| Crystal | Space group | Theory | V/N [Å³/atom] |
|---|---|---|---|
| magnesium selenite | R-3, No. 148 | vdW-DF3-opt2 | 13.0 |
| PaO2F | Cmcm | r2SCAN+rVV10 | 14.7 |
| CaZn(CO3)2 | P-4, No. 81 | hybrid DFT (HSE06) | 14.4 |
| lutetium oxychloride | P4/nmm, No. 129 | r2SCAN+D4 | 15.9 |